Calculated properties

When Nb3MnP4 (P63/mmc) is calculated with r2SCAN+rVV10, the energy of formation is -1.0 eV/atom.

We ran r²SCAN on LiScGaZr₂N₅ (#156) and found that its energy of formation is -1.5 eV/atom.

We ran r2SCAN+U on yttrium manganese oxide (Y₂Mn₂O₅) (#12) and found that its energy of formation is -3.0 eV/atom.

When aluminum niobium oxide (AlNbO₃) (#12) is calculated with r²SCAN, the energy of formation is -2.9 eV/atom.

When Mg₃GeO₅ (#129) is calculated with r²SCAN, the energy of formation is -2.6 eV/atom.

We ran r²SCAN on Cs₄CI₃ (#166) and found that its energy of formation is -1.3 eV/atom.

We ran r2SCAN+rVV10 on hafnium molybdenum oxide (Hf₂MoO₇) (#14) and found that its energy of formation is -3.1 eV/atom.

When YVO₄ (yttrium vanadate) (#125) is calculated with r²SCAN, the energy of formation is -3.2 eV/atom.

We ran r²SCAN on Na6CaTi7Te14 (P-3) and found that its energy of formation is -1.0 eV/atom.

When Li3Ni2As2Cl (I4/mmm) is calculated with r²SCAN, the energy of formation is -0.9 eV/atom.

When zinc iron indium oxide (ZnFeInO₄) (#10) is calculated with r2SCAN+U, the energy of formation is -1.8 eV/atom.

We ran r²SCAN on RbNaCoMnSe₃ (#2) and found that its energy of formation is -1.0 eV/atom.